| crystal | space group | system | functional | remark | result |
|---|---|---|---|---|---|
| Sr2Co0.25Ca0.75WO6 | P-1, no. 2 | statistically disordered mixed crystal | r2SCAN+U | - | mean absolute spin magnetic moment within Co atomic spheres 2.65 Bohr magnetons |
| GdV0.75Ga0.25O3 | Pnma | random alloy | r2SCAN+U | - | mean absolute spin magnetic moment within Gd atomic spheres 6.84 Bohr magnetons; mean absolute spin magnetic moment within V atomic spheres 1.51 Bohr magnetons |
| Mo0.25Ir0.75O2 | P4_2/mnm, no. 136 | statistically disordered mixed crystal | r2SCAN+U | - | mean absolute spin magnetic moment within Ir atomic spheres 0.11 Bohr magnetons; mean absolute spin magnetic moment within Mo atomic spheres 1.04 Bohr magnetons; mean absolute spin magnetic moment within O atomic spheres 0.06 Bohr magnetons |
| Ni0.25Mg0.75MoO4 | P2/c, no. 13 | statistically disordered mixed crystal | r2SCAN+U | - | mean absolute spin magnetic moment within Ni atomic spheres 1.70 Bohr magnetons |
| V0.75Ti0.25O2 | C2/m, no. 12 | statistically disordered mixed crystal | r2SCAN+U | - | mean absolute spin magnetic moment within V atomic spheres 0.78 Bohr magnetons |
| Ni0.5Mg0.5O | Fm-3m, no. 225 | statistically disordered mixed crystal | r2SCAN+U | - | mean absolute spin magnetic moment within Ni atomic spheres 1.68 Bohr magnetons |
| HfMnAl | P6_3/mmc, no. 194 | statistically disordered mixed crystal | r2SCAN meta-GGA | - | mean absolute spin magnetic moment within Hf atomic spheres 0.18 Bohr magnetons; mean absolute spin magnetic moment within Mn atomic spheres 3.14 Bohr magnetons |
| Ti1.167Nb3.833Te4 | I4/m, no. 87 | statistically disordered mixed crystal | r2SCAN meta-GGA | - | mean absolute spin magnetic moment within Ti atomic spheres 0.24 Bohr magnetons |
| Pb0.5Ir0.5O2 | P4_2/mnm, no. 136 | statistically disordered mixed crystal | r2SCAN meta-GGA | - | mean absolute spin magnetic moment within Ir atomic spheres 0.34 Bohr magnetons; mean absolute spin magnetic moment within O atomic spheres 0.07 Bohr magnetons |
| Sc0.75V0.25N | Fm-3m | random alloy | r2SCAN meta-GGA | - | mean absolute spin magnetic moment within V atomic spheres 1.23 Bohr magnetons |
| Ru0.25Ti0.75O2 | P4_2/mnm, no. 136 | statistically disordered mixed crystal | r2SCAN meta-GGA | - | mean absolute spin magnetic moment within Ru atomic spheres 1.01 Bohr magnetons |
| Be0.967V0.033Se | F-43m | random alloy | r2SCAN meta-GGA | - | mean absolute spin magnetic moment within V atomic spheres 2.32 Bohr magnetons |
| YTi0.75Fe0.25O3 | Pnma, no. 62 | statistically disordered mixed crystal | r2SCAN+U | - | mean absolute spin magnetic moment within Ti atomic spheres 0.44 Bohr magnetons; mean absolute spin magnetic moment within Fe atomic spheres 3.40 Bohr magnetons |
| YTi0.375Al0.625O3 | Pnma, no. 62 | statistically disordered mixed crystal | r2SCAN+U | - | mean absolute spin magnetic moment within Ti atomic spheres 0.66 Bohr magnetons |
| MnAl0.25Ir0.75 | P4/mmm, no. 123 | statistically disordered mixed crystal | r2SCAN meta-GGA | - | mean absolute spin magnetic moment within Mn atomic spheres 3.56 Bohr magnetons |
| Y0.967Ni0.033N | Fm-3m, no. 225 | statistically disordered mixed crystal | r2SCAN meta-GGA | - | mean absolute spin magnetic moment within Ni atomic spheres 1.48 Bohr magnetons |
| Pt0.95Mo0.05Se2 | P-3m1, no. 164 | statistically disordered mixed crystal | r2SCAN+rVV10 | - | mean absolute spin magnetic moment within Mo atomic spheres 1.94 Bohr magnetons |
| In0.75Mn0.25N | P6_3mc, no. 186 | statistically disordered mixed crystal | r2SCAN meta-GGA | - | mean absolute spin magnetic moment within Mn atomic spheres 3.16 Bohr magnetons |
| Cd0.938Ti0.062S | P6_3mc, no. 186 | statistically disordered mixed crystal | r2SCAN+rVV10 | - | mean absolute spin magnetic moment within Ti atomic spheres 1.37 Bohr magnetons |
| Mg0.75Mn0.25Se | F-43m, no. 216 | statistically disordered mixed crystal | r2SCAN+rVV10 | - | mean absolute spin magnetic moment within Mn atomic spheres 4.29 Bohr magnetons |
| V0.5Ti0.5O2 | C2/m, no. 12 | statistically disordered mixed crystal | r2SCAN+U | - | mean absolute spin magnetic moment within V atomic spheres 0.76 Bohr magnetons |
| Ti5Ge2.25Ga0.75 | P6_3/mcm, no. 193 | statistically disordered mixed crystal | r2SCAN meta-GGA | - | mean absolute spin magnetic moment within Ti atomic spheres 0.07 Bohr magnetons |
| Ca0.25Ce0.75Rh2 | Fd-3m, no. 227 | statistically disordered mixed crystal | r2SCAN meta-GGA | - | mean absolute spin magnetic moment within Ce atomic spheres 0.70 Bohr magnetons |
| Ta1.875Ru0.125O5 | C2/c | random alloy | r2SCAN meta-GGA | - | mean absolute spin magnetic moment within Ru atomic spheres 1.35 Bohr magnetons |
| Se0.938Fe0.062O2 | P4_2/mbc, no. 135 | statistically disordered mixed crystal | r2SCAN+rVV10 | The cell didn't keep the structure that is given, since its atoms moved up to 1.2 Å from their sites and it was strained by 5%, so its values are those of a distorted form | mean absolute spin magnetic moment within Fe atomic spheres 2.99 Bohr magnetons |
| Zn0.625Ni0.375O | P6_3mc, no. 186 | statistically disordered mixed crystal | r2SCAN meta-GGA | The cell didn't keep the structure that is given, since it was strained by 4%, so its values are those of a distorted form | mean absolute spin magnetic moment within Ni atomic spheres 1.56 Bohr magnetons; mean absolute spin magnetic moment within O atomic spheres 0.05 Bohr magnetons |
| Bi1.75V0.25Te3 | R-3m, no. 166 | statistically disordered mixed crystal | r2SCAN+rVV10 | - | mean absolute spin magnetic moment within V atomic spheres 2.15 Bohr magnetons |
| Sr3Fe3Nb0.8Sb0.2Si2O14 | P321 | random alloy | r2SCAN+U | - | mean absolute spin magnetic moment within Fe atomic spheres 3.82 Bohr magnetons; mean absolute spin magnetic moment within O atomic spheres 0.10 Bohr magnetons |
| Ni0.625Cr0.375O | Fm-3m, no. 225 | statistically disordered mixed crystal | r2SCAN+U | The cell didn't keep the structure that is given, since it was strained by 10%, so its values are those of a distorted form | mean absolute spin magnetic moment within Ni atomic spheres 1.59 Bohr magnetons; mean absolute spin magnetic moment within Cr atomic spheres 2.91 Bohr magnetons; mean absolute spin magnetic moment within O atomic spheres 0.06 Bohr magnetons |
| Ir0.254Pd0.746 | Fm-3m, no. 225 | statistically disordered mixed crystal | r2SCAN meta-GGA | - | mean absolute spin magnetic moment within Pd atomic spheres 0.10 Bohr magnetons; mean absolute spin magnetic moment within Ir atomic spheres 0.21 Bohr magnetons |
| Pb0.867Rh0.133Se | Fm-3m | random alloy | r2SCAN+rVV10 | The cell didn't keep the structure that is given, since its atoms moved up to 1.2 Å from their sites, so its values are those of a distorted form | mean absolute spin magnetic moment within Rh atomic spheres 0.32 Bohr magnetons |
| MgTiCrO4 | P1, no. 1 | statistically disordered mixed crystal | r2SCAN+U | - | mean absolute spin magnetic moment within Cr atomic spheres 2.42 Bohr magnetons; mean absolute spin magnetic moment within Ti atomic spheres 0.66 Bohr magnetons |